First-principles data

Q: What does DFT-r2SCAN give for Ba1 La1 Mg2 Sn2 (space group P$\bar{3}$m1, #164)?
A: The states at Fermi level with spin-orbit coupling is 0.51 per eV per atom.

Task: estimate the DFT-r2SCAN result for Al4 La1 Pt2 (space group Pnma, #62).
Answer: bulk modulus 116 GPa

Q: What does DFT-r2SCAN give for Mn1 O6 Po1 Sr1 (space group P312, #149)?
A: The electron effective mass is 1.10 electron masses.

Q: What does r2SCAN+rVV10 give for Hg1 Pd1 S2 (space group C2/c, #15)?
A: The energy above hull is 66 meV/atom, the cohesive energy is 3.12 eV/atom, the density is 6.49 g/cm³ and the formation energy with spin-orbit coupling is -0.294 eV/atom.

Task: estimate the DFT-r2SCAN result for Ag5HgSbO6 (space group P-31c).
Answer: states at the Fermi level 0.029 per eV per atom

Q: What does DFT-r2SCAN give for Cr2 Na3 Se6 Zr1 (space group C2/m, #12)?
A: The site moments (Cr) is 3.29 μB and the site moments (Zr) is 0.11 μB.

Q: What does DFT-r2SCAN give for Au1 Ba1 Sn2 (space group Cmcm, #63)?
A: The mean Bader charge (Ba) is 1.29 e, the mean Bader charge (Au) is -1.08 e and the mean Bader charge (Sn) is -0.11 e.

Task: estimate the DFT-r2SCAN result for Ag6 F12 I1 (space group R$\bar{3}$, #148).
Answer: states at Fermi level with spin-orbit coupling 0.40 per eV per atom

Q: What does r2SCAN+rVV10 give for neptunium diantimonide (space group Cmce, #64)?
A: The sizes of spin moments (with spin-orbit coupling, Np) is 3.56 μB.

Task: estimate the DFT-r2SCAN result for Al4 Ba2 Ga1 Si3 (space group P$\bar{4}$m2, #115).
Answer: states at the Fermi level 0.32 per eV per atom

Q: What does r2SCAN+U give for Cr1 Ge1 Nb1 O6 (space group P4$_{2}$nm, #102)?
A: The electrons per atom (filled shells, Cr 3d) is 4.0, the band centre from the valence band top (filled shells, Cr 3d) is -2.27 eV, the electrons per atom (filled shells, Ge 4s) is 0.6, the band centre from the valence band top (filled shells, Ge 4s) is -8.40 eV, the electrons per atom (filled shells, Ge 4p) is 0.9 and the band centre from the valence band top (filled shells, Ge 4p) is -5.64 eV.

Q: What does DFT-r2SCAN give for NaPO3NH3 (space group P63)?
A: The electron density of states mass is 0.51 m_e, the effective density of conduction states at 300 K is 9.1e+18 per cm³, the distance to the next conduction band is 2.73 eV, the hole mass is 16 m_e, the hole density of states mass is 13 m_e and the effective density of valence states at 300 K is 1.2e+21 per cm³.